When Ga4Al4Te3SeS4 (P3m1) (-3% uniaxial strain along [11-20]) is calculated with r2SCAN+D3(BJ), the volume per atom is 25 Å³/atom.